Simulation summary

Compound	Symmetry	Method	Result
tetragonal CsCd2AsI2	P-4m2, tetragonal	r2SCAN+rVV10	magnetization M 0.00 μ_B/atom
Cd7Te6I2	P-4m2	LAK	calculated E_g,dir − E_g (LAK) 0.00 eV
orthorhombic TcP (technetium phosphide)	Pnma, orthorhombic	r²SCAN	slope of wavenumber versus pressure for the highest mode at the Brillouin zone centre 2.60 cm⁻¹ per GPa; Gruneisen parameter of the highest-frequency Gamma-point phonon 1.39; pressure slope dν/dP of the highest-wavenumber Raman band 2.58 cm⁻¹ per GPa; lowest Grüneisen coefficient of Brillouin-zone-centre vibrations with frequencies exceeding 50 cm⁻¹ 1.30; bulk modulus K under hydrostatic loading 231 GPa
orthorhombic intermetallic Ta3ReTc2	Cmmm, orthorhombic	r²SCAN	E_form -0.56 eV atom⁻¹